{"compound": "Si7C", "space_group": "Amm2", "system": "-2% biaxial strain in the (010) plane", "method": "GFN1-xTB (tight binding)", "calculated band gap [eV]": 0.00}
{"compound": "MgHg2ZnTe4", "space_group": "P3m1", "system": "+1.12% shear strain between [11-20] and [0001]", "method": "HSE06", "calculated band gap [eV]": 0.86}
{"compound": "Cu2CdTiS4", "space_group": "I-42m, tetragonal", "system": "uniaxial strain ∥ [100]: -0.5%", "method": "HSE06", "calculated band gap [eV]": 1.75}
{"compound": "IrGeSe4", "space_group": "P-1, triclinic", "method": "rVV10", "calculated band gap [eV]": 0.00}